Q: What does HISS give for monoclinic YSeO3F(010) [P21/m] (slab thickness = 14.0 Å)?
A: The computed lowest direct band-gap energy E_dir is 6.183 eV.

Task: estimate the HISS+SOC result for monoclinic lanthanum indate(010) [P21/m] (slab thickness = 4.1 Å).
Answer: computed lowest direct band-gap energy E_dir 4.913 eV

Task: estimate the r2SCAN+rVV10 result for a nanosheet of monoclinic Sn2PtSe6 [C2/m] (1L nanosheet).
Answer: computed lowest direct band-gap energy E_dir 1.499 eV

As measured, bulk HgSe (F-43m) has a band gap of 0.0 eV (zero-gap material).
Q: What does HSEsol give for orthorhombic mercury selenide(001) [Pmmn] (slab thickness = 6.4 Å)?
A: The computed lowest direct band-gap energy E_dir is 1.075 eV.